According to MACE-MPA-0 (machine-learned potential), AuInS2 in C2/m, no. 12 (remark: without LO-TO splitting) has a highest optical phonon frequency at Γ of 227 cm⁻¹. According to PBE, Ni3Cu3Sn2 in Pm, no. 6 has a volume of 13.7 A^3/atom. At the PBEsol level, GaAlP2 in P3m1, no. 156 shows a volume of 20.3 A^3/atom. At the PBE level, SiCO4 in C2, no. 5 (under 7.5 GPa pressure) shows a volume of 11.1 A^3/atom. At the PBEsol level, anatase-type SnO2 in I41/amd, no. 141 (keeping the ZrO2 lattice) (remark: without LO-TO splitting) shows a highest optical phonon frequency at Γ of 710 cm⁻¹. In experiments on unstrained SnO2 (rutile, P42/mnm), the highest zone-centre phonon is 782 cm⁻¹ (single crystal, B2g, Raman active). At the r²SCAN level, an ultrathin sheet of Bi2S3 shows a lattice parameter a of 4.013 Å, a lattice parameter b of 9.345 Å, an average nearest-neighbor distance ⟨d_NN⟩ of 2.624 Å, a separation of the outermost nuclei along the surface normal of 6.348 Å, a shortest Bi nearest-neighbour distance of 2.591 Å and a d_max from Bi to its first coordination shell of 3.110 Å. At the PBEsol level, CSi2O6 in C2, no. 5 shows a lowest zone-center optical phonon frequency (negative if imaginary) of 131.3 cm⁻¹ and a mean high-frequency relative permittivity of 2.792. According to PBEsol+D3(BJ), Ba2Sb2O5 in P21/c, no. 14 has a CBM effective mass of 0.52 m_e.